Calculations on MgScRuIrZn2 in P1 with SOGGA (remark: doubtful: it includes the strain energy of another functional's geometry) yield an energy relative to the composition-weighted average of Mg2RuIrZn2 and Sc2RuIrZn2 in their Amm2 forms of -20.32 meV per atom.